Task: estimate the DFT (r2SCAN) result for the point defect Os_Ga in 3C-gallium(III) phosphide (q = +1).
Answer: average net Bader charge of 4 phosphorus atoms at a distance of 2.3 Å from the defect centre -0.54 e and average net Bader charge of 11 gallium atoms at a distance of 3.9 Å from the defect centre 0.78 e

Task: estimate the r2SCAN on r2SCAN+rVV10 geometries result for a surface P atom (bonded to 3 In, and to O of the adsorbate; 0.1 Å below the adsorbate-free surface's top heavy atom) beside reacted N2O (split into N2 (with no bond to the surface) and O (on P)) on clean InP(110) (adsorbed at a surface density of 0.68 × 10¹⁴ per cm²) (remark: other products may be lower).
Answer: ground-state Bader charge of P 0.58 e and net Bader charge of the core-ionized phosphorus atom, core-hole charge included 0.35 e